DFT results

The (Ta_Hf–Zr_Hf) defect complex in monoclinic hafnia in P2₁/c was studied in HSE, where its μ_spin(q = +1) equals 0 Bohr magnetons, its μ_spin(q = 0) equals 1 Bohr magnetons and its μ_spin(q = -1) equals 2 Bohr magnetons.